{"compound": "θ-TaN(0001), with a full layer of NH in the places of the next N", "system": "reaction N-TaCl4* + H → N-TaCl3* + HCl (ligand's removal by a hydrogen atom; following N-H* + TaCl5 → N-TaCl4* + HCl; the grafted Ta is bonded to one N of the surface), 0.89 nm² cell", "method": "r2SCAN+rVV10", "Bader net atomic charge on the reacting Ta atom, transition state [e]": 2.45, "Bader net atomic charge on the reacting Cl atom, transition state [e]": -0.49, "Bader net atomic charge on the reacting H atom, transition state [e]": 0.03}